Computed values

According to r2SCAN, NbHf$_4$C$_3$N$_2$ (0 1 0) in Imm2 (9.0 Å film) has an average nearest-neighbour interatomic distance of 2.182 angstrom, a height difference between the highest and lowest nuclei in the film of 6.883 angstrom and a shortest nearest-neighbor distance of 2.039 angstrom.
According to HSE06@PBE, the (11-20) surface of InAlN2 in P3m1 (5.0 Å film) has a calculated minimum direct band gap of 1.653 eV. Experiment gives Al0.5In0.5N (alloy, wurtzite, P63mc) an optical gap of 2.56 eV (film, sputtered on sapphire, degenerate n-type 10^20-10^21 cm-3, Burstein-Moss shifted).
At the PBE level, P substituting for Ge in Si4Ge3C in P-43m (1 in 12) (remark: doubtful) shows a mean density of states in a window of roughly ±0.4 eV centred on E$_F$ of 0.133 states/eV per atom.
At the PBEsol level, the (11-20) surface of InGaNAs in P3m1 (5.6 Å film) shows a calculated minimum direct band gap of 0.784 eV.
According to PBE, a (100) film of NiCo$_2$Ir (about 10 Å thick ({100} on the underlying tetragonal axes), with Rh for the outermost Co) has an electron work function of 4.8 eV.
At the r2SCAN level, B2Te5 in I4/m shows a calculated band gap of 1.0 eV.
At the PBEsol level, ZnMgNF (11$\bar{2}$0) in P$\bar{6}$m2 (5.3 Å film) shows a calculated band gap of 1.4 eV.
According to PBEsol, a neutral O-site vacancy (3-fold site) in TiHf$_3$O$_8$ in I$\bar{4}$2m (24-atom cell, from the pure elements) has an E$_f$ of 6.1 eV.
At the vdW-DF-cx level, NbTaN$_2$ (11$\bar{2}$0) in P$\bar{6}$m2 (5.8 Å film) (remark: doubtful: it includes the strain energy of another functional's geometry) shows a surface energy σ of 3.7 J/m^2.
According to PBE+D3(BJ), a La substitutional on K in Sn$_2$Au$_4$K in I4/mcm (1 in 4) has a mean density of states in a window of roughly ±0.4 eV centred on E$_F$ of 0.359 states/eV per atom.
At the PBE level, LaB$_5$P in P4mm shows a formation enthalpy of -0.2 eV/atom.
At the PW91 level, Zr$_3$Mg (1 1 1) in Pm$\bar{3}$m (7.7 Å film) (remark: doubtful: it includes the strain energy of another functional's geometry) shows a surface energy σ of 1.5 J/m^2.